DFT results

Calculations on a C dangling bond (backed by three C, a C on a Si site of the top layer) with added OH near the interface of SiO2 on the polar faces of 4H-SiC (model 4) (1.1 Å from the SiO2/4H-SiC(0001) Si-face interface (interface 1), on the 4H-SiC side) with r²SCAN (remark: one site in one model; shallow levels aren't counted; a lower structure may be missing) yield a charge state of lowest formation energy for EF from Ev to Ec of 4H-SiC of 0.00 e.